Simulation summary

| crystal | space group | theory | remark | DFT-RPBE H$_{2}$O dissociation barrier starting from the gas-phase molecule [eV] | RPBE energy barrier for H$_{2}$O dissociation from the molecularly adsorbed state [eV] | RPBE transition-state energy for H$_{2}$O dissociation [eV] | E$_{ads}$(dissociated H$_{2}$O, adjacent fragments, RPBE) [eV] |
|---|---|---|---|---|---|---|---|
| Mo$_{3}$B$_{2}$ (201) surface | P4/mbm | RPBE | on (201), O next to Mo, H to B and Mo | 0.26 | 0.70 | 0.26 | -1.19 |